Calculated properties

We ran HSE on the (Cl_C + N_C) complex in 4H-SiC (4H polytype, charge +1, spin 1/2, on the hexagonal site of C and the hexagonal site of C, about C1 symmetry, nucleus: Si with 4 C at 1.88 to 1.90 Å and 1 Si at 2.64 Å, 2.64 Å from the atom with the most spin) (remark: the isotropic part lacks core polarization) and found that its isotropic part of the ²⁹Si hyperfine tensor is -21.7 MHz and its axial component b of the ²⁹Si hyperfine tensor (A∥ = a + 2b) is -1.48 MHz.